## orthorhombic ZnTi2N [Cmcm, No. 63]
r²SCAN+DMFT at 600 K with a fixed double counting, paramagnetic results
paramagnetic DMFT band gap: 0.0 eV
mass renormalisation factor within DMFT: 1.20
coefficient of the T-linear electronic heat capacity per formula unit in DMFT: 5.3 mJ/(mol K²)
largest DMFT instantaneous local moment m_inst along the spin quantisation axis: 1.61 μ_B
largest persistent on-site moment along one axis in the paramagnetic DMFT solution: 0.10 μ_B

## γ2-Mn5Al8 [R3m]
PBEsol+DMFT at 600 K with a fixed double counting, paramagnetic results
paramagnetic DMFT band gap: 0.0 eV
largest DMFT instantaneous local moment m_inst along the spin quantisation axis: 2.87 μ_B
local magnetic moment at long times in dynamical mean-field theory: 2.31 μ_B

## orthorhombic In2Co3Ge2 [Immm, No. 71]
PBEsol+DMFT at 600 K with a fixed double counting, paramagnetic results
paramagnetic DMFT band gap: 0.0 eV
mass renormalisation factor within DMFT: 1.54
coefficient of the T-linear electronic heat capacity per formula unit in DMFT: 18.6 mJ/(mol K²)
instantaneous on-site magnetic moment m_inst (DMFT): 1.389 μ_B
local magnetic moment at long times in dynamical mean-field theory: 0.27 μ_B

## tetragonal ZnPt6Fe [P4/mmm, No. 123]
PBEsol+DMFT at 600 K with a fixed double counting, paramagnetic results
paramagnetic DMFT band gap: 0.0 eV
largest DMFT instantaneous local moment m_inst along the spin quantisation axis: 3.02 μ_B
local magnetic moment at long times in dynamical mean-field theory: 2.87 μ_B

## monoclinic Ru2O5 [C2/c, No. 15], double counting: following, kelvin: 600
r²SCAN+DMFT at 600 K, paramagnetic results
paramagnetic DMFT band gap: 0.0 eV
mass renormalisation factor within DMFT: 1.29

## hexagonal CrBa3N3 [P63/m, No. 176], u: 7.0, double counting: following, bands: r2scan, kelvin: 600
r²SCAN+DMFT at 600 K with U = 7 eV, paramagnetic results
paramagnetic DMFT band gap: 0.0 eV
mass renormalisation factor within DMFT: 1.02
coefficient of the T-linear electronic heat capacity per formula unit in DMFT: 3.6 mJ/(mol K²)
largest persistent on-site moment along one axis in the paramagnetic DMFT solution: 0.00 μ_B
largest DMFT instantaneous local moment m_inst along the spin quantisation axis: 1.612 μ_B

## orthorhombic V5Ge4 [Pnma, No. 62], double counting: fixed, bands: pbesol, kelvin: 600
PBEsol+DMFT at 600 K with a fixed double counting, paramagnetic results
paramagnetic DMFT band gap: 0.0 eV
mass renormalisation factor within DMFT: 1.46
coefficient of the T-linear electronic heat capacity per formula unit in DMFT: 30.2 mJ/(mol K²)
largest persistent on-site moment along one axis in the paramagnetic DMFT solution: 0.62 μ_B
largest DMFT instantaneous local moment m_inst along the spin quantisation axis: 2.03 μ_B

## tetragonal FeW3 [P4/mmm, No. 123]
r²SCAN+DMFT at 600 K with a fixed double counting, paramagnetic results
paramagnetic DMFT band gap: 0.0 eV
largest DMFT instantaneous local moment m_inst along the spin quantisation axis: 2.11 μ_B
largest persistent on-site moment along one axis in the paramagnetic DMFT solution: 1.26 μ_B